Calculated properties

## silicon [Fd-3m], ordered alloy with tin at a site fraction x = 1/32 on the silicon sublattice, neutral Si31Sn supercell, space group I-43m, (111)[11-2] shear, all other stress components relaxed
r²SCAN results
true shear stress at a shear strain of 21%: 7.75 GPa
true shear stress at a shear strain of 24.5%: 8.16 GPa
true shear stress at a shear strain of 28%: 8.55 GPa
true shear stress at a shear strain of 31.5%: 8.70 GPa
true shear stress at a shear strain of 35%: 8.53 GPa
true shear stress at a shear strain of 38.5%: 8.58 GPa